DFT results

Formula	Symmetry	Functional	Result
La2Cu3ZnGa4	P-4m2	r²SCAN	La 5d partial density of states at the Fermi level per eV per La atom 0.95; La 4f partial density of states at the Fermi level per eV per La atom 0.084; Cu 3d partial density of states at the Fermi level per eV per Cu atom 0.14; Zn 3d partial density of states at the Fermi level per eV per Zn atom 0.015; Ga 4s partial density of states at the Fermi level per eV per Ga atom 0.039; Ga 4p partial density of states at the Fermi level per eV per Ga atom 0.47
Sr2La2CoW2O12	R-3m	r2SCAN+U	Curie temperature (Tc) 0.33 K; magnetic transition temperature from mean-field theory (MFT) 0.68 K; Curie–Weiss temperature 0.68 K; magnon band width 0.18 meV
LaScTe2	R3m	r2SCAN+rVV10	La 5d PDOS per atom integrated over occupied states 2.3; occupied La 5d band center relative to the Fermi level -2.72 eV; La 4f PDOS per atom integrated over occupied states 0.2; occupied La 4f band center relative to the Fermi level -2.40 eV; Sc 3d PDOS per atom integrated over occupied states 1.9; occupied Sc 3d band center relative to the Fermi level -2.87 eV
Ti3VNi12	P4/mmm	r²SCAN	DOS at the Fermi level 0.27 per eV per atom
Sr4Au3Sn	Pmm2	r²SCAN	ε_1 at 633 nm -2.4; imaginary relative permittivity (2nk) at 633 nm 9.9
ZrVCu2Ge4	P4mm	r²SCAN	shortest Cu–Ge bond length 2.45 Å; nearest-neighbour Ge–Ge distance 2.61 Å; shortest V–Ge bond length 2.67 Å; shortest Zr–Ge bond length 2.75 Å
Sb8Se9	R-3m	r2SCAN+rVV10	Sb 5s PDOS per atom integrated over occupied states 1.9; occupied Sb 5s band center relative to the Fermi level -8.94 eV; Sb 5p PDOS per atom integrated over occupied states 2.6; Se 4p PDOS per atom integrated over occupied states 4.4; occupied Se 4p band center relative to the Fermi level -3.39 eV
Cs2Zn3SnAs4	C222	r2SCAN+rVV10	mean atoms-in-molecules (AIM) charge on Cs 0.76 e; mean atoms-in-molecules (AIM) charge on Zn 0.54 e; mean atoms-in-molecules (AIM) charge on Sn 0.75 e; mean atoms-in-molecules (AIM) charge on As -0.97 e